Computed values

| Compound | Method | Valence offset (film less substrate) [eV] | Conduction offset (film less substrate) [eV] |
|---|---|---|---|
| half-Heusler ZrCoBi(110)/cubic CdS(110) | r2SCAN+rVV10 with HSE06 band edges | 1.87 | 1.05 |